First-principles data

1. MgBeSi2P4 [I-4], (101) surface, ending in half a plane of Mg over P and Si: r²SCAN work function Φ 4.67 eV
2. zinc-blende BN, diffusion of the C_N-V_N complex, neutral charge state: RPA+ on HSE06's orbitals (remark: this method missed its lab check) migration barrier in all three dimensions 7.37 eV
3. La2CuS4 (001) surface [P2_1/c, no. 14], S termination above Cu, from the bulk band edges: r²SCAN ionization potential (IP) 5.79 eV
4. Cd(HF)(AsF6)2 [P2_1/c, no. 14], V_F center, 4e (0.35, 0.72, 0.16), under optimal growth conditions for forming this defect: r2SCAN with HSE06 band edges (remark: From another starting structure this defect rearranged the whole cell, so a lower form exists, its energies are upper limits, and its levels may be wrong) defect formation energy at mid-gap 0.56 eV
5. Al0.733Rh0.267P [F-43m, no. 216], random-alloy phase: r²SCAN E_mix 137.3 meV atom⁻¹, regular-solution coefficient of the mixing energy 1.404 eV per shared site, density 3.28 g cm⁻³, V/V_Vegard − 1 0.1 %
6. Y4RhAl [F-43m], (110) surface, ending in Al over Y6Rh2Al2: r²SCAN work function Φ 3.29 eV
7. Al7BN8 [Cm], interstitial C: HSE06 (0/+) level relative to the valence band maximum 2.46 eV, (0/+) level's depth below the conduction band minimum 2.59 eV, (-/0) level relative to the valence band maximum 3.52 eV, (-/0) level's depth below the conduction band minimum 1.53 eV, (2-/-) level relative to the valence band maximum 3.77 eV, (2-/-) level's depth below the conduction band minimum 1.29 eV
8. Nd2AlGe6 (110) surface [C2/m, no. 12], 2 Ge termination above Ge: r²SCAN direction-averaged surface stress (tensile positive) 1.4 N/m